Computed values

Within r2SCAN+rVV10, Ge at the Sb position (Ge_Sb) in stibnite (antimony trisulfide) (4c Wyckoff site, 5 S neighbors, mean distance 2.70 Å) is found to have a closest germanium–sulfur distance, charge state +1 of 2.20 angstrom and a distance of the Ge atom from the lattice site, charge +1 of 0.97 angstrom.
Ge on Pb's site in galena (PbS) (Fm-3m) was studied in DD-RSH-CAM, where its closest germanium–sulfur distance, charge state 0 equals 2.49 angstrom and its distance of the Ge atom from the lattice site, charge 0 equals 0.32 angstrom.